Computed values

compound, symmetry, theory, remark, E_f [eV per atom]
YPdAuAg, "I-4m2, No. 119", r2SCAN+SOC, doubtful: it includes the strain energy of another functional's geometry, -0.64
PdAg3, "Pmmn, No. 59", r2SCAN+SOC, -, -0.07